Calculated properties

Cd7GeTe8 (P3m1, No. 156) / HSE06+D3 / magnetic moment: 0.00 μB/atom
CuSn3As5 (copper tin arsenide) (Cm, No. 8) / r2SCAN+rVV10 / magnetic moment: 0.00 μB/atom
DyNiPtO4 (dysprosium nickel platinum oxide) (P-1, No. 2) / r2SCAN+U (remark: 4f moments left out) / magnetic moment: 0.26 μB/atom
Ti-Co-Ni compound Ti4CoNi (F-43m, No. 216) / r2SCAN (remark: the magnetic order is undecided) / magnetic moment: 0.11 μB/atom
Y3RuSb6 (R-3m) / r2SCAN+rVV10 / magnetic moment: 0.00 μB/atom
Ni-Pd-Cu compound Ni4Pd4Cu (I4/mmm, No. 139) / r2SCAN / magnetic moment: 0.47 μB/atom
WMnB4 (tungsten manganese boride) (R-3m, No. 166) / r2SCAN / magnetic moment: 0.00 μB/atom
NiCoSnO5 (P-1) / r2SCAN+U+rVV10 (remark: the magnetic order is undecided) / magnetic moment: 0.38 μB/atom
FePtInO5 (P2/m) / r2SCAN+U / magnetic moment: 0.00 μB/atom
Ga2Ge7 (gallium germanide) (R-3m, No. 166) / PBEsol / magnetic moment: 0.00 μB/atom
Cu3Al2O6 (copper aluminum oxide) (C2/m, No. 12) / r2SCAN+U / magnetic moment: 0.00 μB/atom
Co2Sb2Se5 (Pmc21) / r2SCAN+rVV10 / magnetic moment: 0.00 μB/atom
MgMnSn (P4/nmm) / r2SCAN / magnetic moment: 0.00 μB/atom
Cu5V2O10 (copper vanadium oxide) (P-3m1, No. 164) / r2SCAN+U (remark: the magnetic order is undecided) / magnetic moment: 0.00 μB/atom
Ti5Ge (titanium germanide) (P-1, No. 2) / r2SCAN / magnetic moment: 0.02 μB/atom
W-Au-Bi compound W5AuBi (P-4m2, No. 115) / r2SCAN / magnetic moment: 0.00 μB/atom